formula  space group  system  theory  remark  result  lab value
In7As2Bi5  R3m  -  PBEsol  -  electronic density of states near the Fermi level (within about 0.4 eV) 0.140 states/eV per atom  -
Th4SiGe3Se4  C2/m  -  MACE-MPA-0 (machine-learned potential)  -  formation enthalpy -1.3 eV per atom  -
Hf3Te2  I4/mmm  +4.5% uniaxial strain along [100]  rVV10  -  electronic density of states near the Fermi level (within about 0.2 eV) 0.546 states/eV per atom; strain energy per atom 14.18 meV/atom; uniaxial normal stress (compression negative) 4.121 GPa  -
WIr4Al3  P4/mmm  -  PET-OMat-S (machine-learned potential)  -  formation enthalpy -0.8 eV per atom  -
Na2TiTeO6  Fm-3m  -  r²SCAN  -  median energy of optical transitions 6.797 eV  -
2H-MoTe2  P63/mmc  -  PBEsol+DMFT  -  largest long-lived d-shell local moment in the paramagnetic state 0.000 μ_B; highest instantaneous on-site magnetic moment of the d electrons 1.786 μ_B  -
YPd2Ag4  I4/mmm  -  PET-OMAD-S (machine-learned potential)  -  stiffness matrix element C44 24.94 GPa; νH 0.382; polycrystalline longitudinal sound velocity 4.055 km/s; aggregate shear-wave velocity VS 1.771 km/s; Debye temperature (elastic) 228.2 K  -
VSnS2Se2  P-3m1  +2% biaxial strain in the (0001) plane, other dimensions held  HSEsol  -  maximum spin magnetic moment on a single atom 1.435 μ_B  -
ScSi2  Cmcm  -  PBEsol  -  formation enthalpy -0.6 eV per atom  -
TiGeTe4  P21212  -  HSE06  doubtful: the cell and its end members may not have kept one structure  excess enthalpy over a mechanical mixture of Pbcn GeTe2 and Pbcn TiTe2 43.96 meV/atom  -
WZnAl2  I-4m2  at 10 GPa  PBEsol  -  electronic density of states near the Fermi level (within about 0.2 eV) 0.130 states/eV per atom  -
Ag2InAlSe4  I-4  -  r²SCAN  without LO-TO splitting  maximum zone-center phonon frequency (no LO-TO splitting) 346 cm⁻¹  -
KAuC2  P42/mmc  -  PBEsol  -  lowest zone-center optical phonon frequency (negative if imaginary) 25.13 cm⁻¹; average high-frequency dielectric constant 4.303; long-wavelength index of refraction (isotropic average) 2.075; Δn (ne − no) -0.396  -
NbAgCo2Ni2  Imm2  -  HSE06  doubtful  formation enthalpy 0.0 eV per atom  -
Al3N2P  Imm2  -  r²SCAN  -  lowest zone-center optical phonon frequency (negative if imaginary) 199.1 cm⁻¹  -
Cd4Co  I4/m  +0.75% biaxial strain in the (001) plane  PET-OMat-S (machine-learned potential)  without LO-TO splitting  maximum zone-center phonon frequency (no LO-TO splitting) 189 cm⁻¹  -
NiAs-type MgSe  P63/mmc  +3% biaxial strain in the (0001) plane  HSE12  -  calculated Eg^dir 3.144 eV  unstrained MgSe (zinc blende, F-43m): band gap 4.05 eV (300 K)
Ti6Mn3TlIn2  Cmmm  -  HISS+SOC  -  electronic density of states near the Fermi level (within about 0.4 eV) 0.319 states/eV per atom  -
ZrRuFeSn  F-43m  -  r2SCAN+rVV10  -  mean atomic volume 16 Å³/atom  -
Si5C  P3m1  -1.6% biaxial strain in the (0001) plane  PBEsol  -  electronic density of states near the Fermi level (within about 0.2 eV) 0.170 states/eV per atom; strain energy per atom 4.937 meV/atom; mean in-plane stress σ∥ (positive = tensile) -3.004 GPa  -
Co2P2SeS  P21  -  PBEsol  -  arithmetic mean of the Voigt and Reuss shear moduli 127.8 GPa; VRH-averaged elastic modulus E 305.8 GPa; highest zone-center phonon frequency of the computed cell 439.0 cm⁻¹; excess enthalpy over a mechanical mixture of P213 CoPSe and P213 CoPS 15.81 meV/atom; νH 0.197; polycrystalline longitudinal sound velocity 7.501 km/s  -
Hf5Au  Cmmm  -  PET-MAD-S 1.6 (machine-learned potential)  doubtful: it relaxed to a cell whose proportions differ from the given one's by over 8%  arithmetic mean of the Voigt and Reuss shear moduli 37.82 GPa; VRH-averaged elastic modulus E 102.3 GPa; νH 0.352; polycrystalline longitudinal sound velocity 3.370 km/s; aggregate shear-wave velocity VS 1.612 km/s; Debye temperature (elastic) 196.5 K  -
MgZnSSe  R3m  +1.5% biaxial strain in the (10-10) plane  PBEsol  -  lowest zone-center optical phonon frequency (negative if imaginary) 38.29 cm⁻¹; average high-frequency dielectric constant 5.585; long-wavelength index of refraction (isotropic average) 2.363  -
VTaGe4  P-1  -  N12  -  electronic density of states near the Fermi level (within about 0.4 eV) 0.394 states/eV per atom  -
Pb2SiO4  I4/mmm  -  LDA (VWN)  -  hole effective mass mh* harmonically averaged over directions 0.834 m0  -
Ti4GeC2S  P-6m2  -  HSEsol  -  calculated energy band gap 0.0 eV  -
LiBSiS4  I-4  -  LAK  -  calculated energy band gap 3.7 eV  -
TaZrS3Te  P3m1  on the lattice of TaMoS3Te  LDA  -  electronic density of states near the Fermi level (within about 0.2 eV) 0.793 states/eV per atom  -
InGa2AsSb2  Cm  -  PET-MAD-S 1.6 (machine-learned potential)  -  Debye temperature (elastic) 245.9 K  -
SnGe  Cmc21  -  LDA  -  mean atomic volume 26 Å³/atom  -
Nb2GeC MAX phase  P63/mmc  -  r²SCAN  without LO-TO splitting  maximum zone-center phonon frequency (no LO-TO splitting) 601 cm⁻¹  -
Hf2TiPt9  P-3m1  -2.25% biaxial strain in the (0001) plane  r²SCAN  -  electronic density of states near the Fermi level (within about 0.4 eV) 0.401 states/eV per atom; strain energy per atom 26.65 meV/atom; mean in-plane stress σ∥ (positive = tensile) -12.72 GPa  -